Simulation summary

Al6GaLuO12 [R3]; MACE-MPA-0 (machine-learned potential); bulk elastic modulus 209 GPa
TiZrSrBaO6 [Pmmm]; rigid-ion Morse (force field); bulk elastic modulus 172 GPa
BeZr5 [R32]; PET-OMAD-S (machine-learned potential); bulk elastic modulus 92 GPa
Si3GeSn2 [P3m1]; PET-OMAD-S (machine-learned potential); bulk elastic modulus 60 GPa